DFT results

## (0001)-oriented wurtzite-phase ZnO, surface-hydroxylated to 5.6 bridging OH groups/nm², O atom (bonded to C, and to Zn of the surface) of intact adsorbed acetic acid, adsorption density 0.92 nm⁻²
r2SCAN ΔSCF on r2SCAN+rVV10 geometries results
remark: the slab has an unscreened polarization field; at best metastable, as a reacted form is lower; a bond of the surface opens
final-state component of the O 1s CLS (referenced to the substrate line): 1.17 eV